DFT results

HSE06 predicts that ordered Hg0.25Zn0.75Se [P-4m2, No. 115] has a volume of 25 Å³/atom. MACE-MPA-0 (machine-learned potential) predicts that Ca2AlCrF10 [P-1, No. 2] (at 6 gigapascals) has a volume of 13 Å³/atom.